Compound, Symmetry, Case, Theory, Remark, Result
ZnTaN2, P4/mmm, on the lattice of MgTaN2, DFT-PBEsol, -, density of states N(E) averaged over approximately EF ± 0.2 eV 0.200 states/eV per atom; average vF 8.322 10⁵ m/s; Drude plasma energy ħω_p averaged over directions 6.391 eV; Drude plasma frequency for light polarized in the basal plane 6.740 eV; c-axis unscreened plasma energy 5.629 eV; ρ0λ averaged over transport directions 10.99 10⁻¹⁶ Ω m²
Al5P2AsBi2, I-4m2, on the lattice of Al5P2AsSb2, mBEEF, -, calculated energy band gap 0.79 eV
orthorhombic Sc₂Co₄BCSi₂, "Amm2, no. 38", -, DFT-r2SCAN, -, lowest ω_opt(Γ) (< 0 if imaginary) 140.3 cm⁻¹
rhombohedral Mg₂CdZnSe₄, "R3m, no. 160", -, MS0, -, E_f -1.01 eV per atom
MoCu3Al2, P4/mmm, -, PET-OMat-S (machine-learned potential), -, cell volume per atom 13.3 A^3/atom
tetragonal Ti₄CdAg, "P4/mmm, no. 123", -, DFT-HSE06, -, density of states N(E) averaged over approximately EF ± 0.2 eV 0.440 states/eV per atom
trigonal CaSiTeO₆, "P312, no. 149", -, optPBE-vdW, -, average electron effective mass 0.55 m_e
tetragonal In₂MnSnS₄, "I4̄2m, no. 121", -, DFT-r2SCAN, -, net magnetic moment μ 0.00 μ_B/atom
Sb4O2S2TeSe, Cm, -, PET-OMat-S+D3(BJ) (machine-learned potential), -, cell volume per atom 22.9 A^3/atom
TaO, Fm-3m, -, r2SCAN-L, -, density of states N(E) averaged over approximately EF ± 0.2 eV 0.656 states/eV per atom; average vF 7.752 10⁵ m/s
monoclinic Y₆AsPSe₄, "C2/m, no. 12", -, DFT-HSE06, -, calculated energy band gap 0.00 eV
orthorhombic NbGa, "Cmcm, no. 63", -1.5% equibiaxial strain in (010), DFT-PBEsol, without LO-TO splitting, ω_max(Γ) 317 cm⁻¹
trigonal CaCoPtO₆, "P312, no. 149", -, r2SCAN+rVV10, -, calculated energy band gap 0.00 eV
cubic MgCu₃B, "Pm3̄m, no. 221", -, DFT-r2SCAN, -, crystal density 6.016 g/cm³; mean nearest-neighbour (NN) spacing 2.147 Å; unit-cell parameter a 3.965 Å; Cu-site bond length averaged over the 2 nearest neighbours 1.982 Å
monoclinic SrCa₄O₅, "C2/m, no. 12", -1.6% equibiaxial strain in (001), HISS, -, "calculated direct gap Eg,dir 6.279 eV"
trigonal CsCaLaCl₆, "P312, no. 149", -, DFT-PBEsol, -, static k value 6.3